{"compound": "gaseous SiPh", "system": "name: phenylsilicon", "method": "binary-encounter-Bethe (BEB) theory on Hartree-Fock orbitals with an ωB97M-V threshold", "remark": "this method missed its lab check", "peak total electron-impact ionization cross section [Å²]": 16.6}